First-principles data

Sb for Si in plane 2 (site 1, with 1 Ti and 4 Si as neighbours) at a contact of amorphous Ti0.50Si0.50 on Si, sample 2 / r2SCAN (VASP, relaxed) / energy of segregation from the bulk -0.553 eV / ΔΦBn -0.0491 eV / dopant-induced volume change 10.5 Å³
P for Si in the film (site 1, with 2 Ge and 2 Si as neighbours) at a contact of amorphous Ti0.50(Si,Ge)0.50 on Si0.5Ge0.5, sample 11 / a tunnelling model on HSE06 (our DFT code, unrelaxed) / log base 10 of the area-specific contact resistance in Ω cm² -8.80
a Σ27(115) grain boundary in Cu, second form, with S in hole 3 / PET-MAD (a learned potential) / segregation energy normalised per defect -0.186 eV / grain boundary formation energy 0.62 J m-2 / excess volume 1.13 Å
Ga migration along O-Sc-O (Sc substituting for Si⁴⁺) at the Si(110)/SiO2 interface (model C, around site 24, Si-O-Si angles 140° and 161°) / PET-MAD (a learned potential) / energy after the jump minus energy before -0.194 eV / E_mig 0.82 eV
Ir Σ17(223) GB with interstitial H (site 2) and C (site 3) and substitutional N (loose site) and P (tight site) / r2SCAN (VASP, on a learned potential's structure, coarse mesh) / segregation energy normalised per defect -1.14 eV / grain boundary formation energy -0.968 J m-2
oxygen on Cu(111) at +10% strain / HSE06 (VASP) / E_ads(O) at 1/4 ML -1.36 eV / energy of adsorption of additional oxygen from 1/4 up to 1/2 monolayer coverage -0.537 eV / ΔE_ads(O, 1/2 → 1 ML) 0.974 eV / Φ(1/4 ML) − Φ(clean) 0.62 eV
formation of ClH2Si–GeCl2–Cl by insertion of GeCl2 into ClH2Si–Cl / OrbMol (a learned potential, on PBE0 structures) / dissociation energy of the complex back to reactants 22.97 kJ/mol / net energy change from reactants to products -29.19 kJ/mol
P-for-Si substitution at plane 4, site 1 (4-fold coordinated by Si) in a-Co0.50Si0.50-on-Si contact sample 3 / a tunnelling model on r2SCAN (VASP, relaxed) / log base 10 of the area-specific contact resistance in Ω cm² -9.52